Simulation summary

Formula; Symmetry; Case; Functional; Remark; Work function [eV]
V7Fe6 intermetallic; R-3m; (10-11) facet, 4.0 Å film; DFT (PBEsol); doubtful; 4.3
CrB-type AlHf; Cmcm; (110) facet, 9.3 Å film; DFT (PBEsol); -; 3.2
tantalum molybdenum nitride TaMoN; R3m; (11-20) facet, 7.4 Å film; hybrid DFT (HSE06); -; 3.8
MgCoZn12 intermetallic; C2/m; (100) facet, 10.4 Å film; DFT (r2SCAN); -; 4.2
SeSnTe; C2/m; (110) facet, 7.6 Å film; v2-sregTM; -; 4.9
ruthenium nickel silicide Ru4NiSi5; C2/m; (100) facet, 11.7 Å film; DFT (LDA); -; 5.1
LaYAgCu intermetallic; -; film with its surfaces parallel to the (110) planes, about 8 Å thick, with Au for the outermost Ag; HSE12s; -; 3.0
Nb5W4 intermetallic; I4/mmm; (100) facet, 9.7 Å film; DFT (r2SCAN); -; 4.0
indium aluminum antimonide In2AlSb3; Pmmn; (010) facet, 11.7 Å film; DFT (PBEsol); -; 4.2
SbSc5Se5; -; film with its surfaces parallel to the (100) planes, about 12 Å thick (on the ordered crystal's own axes), with In for the outermost Sc; DFT (PBEsol); doubtful; 5.2
Pt4Cu3Al3 intermetallic; P3m1; (11-20) facet, 8.3 Å film; DFT (r2SCAN); -; 4.7
lanthanum bismuth selenide La6BiSe5; C2/m; (010) facet, 19.5 Å film; SOGGA; -; 2.3